DFT results

LDA gives a neutral lithium interstitial in beta-InSe (space group P63/mmc, no. 194) (32-atom supercell, Se-rich conditions) (remark: doubtful: it includes the strain energy of another functional's geometry) an E_f of -1.0 eV.

PET-OMat-S (machine-learned potential) gives the (110) surface of MnFe2CoNi2 (space group P4mm) (5.2 Å film) a surface energy σ of 2.4 J m-2.

PBEsol predicts that the (100) surface of In3BiSe (space group P21/m) (6.5 Å film) has an average nearest-neighbor distance of 2.898 Å, a vertical distance between the film's topmost and bottommost nuclei of 5.202 Å and a min. internuclear distance of 2.750 Å.

PBEsol+DMFT predicts that β-Cu4Ti has a theoretical E_gap of 0.0 eV.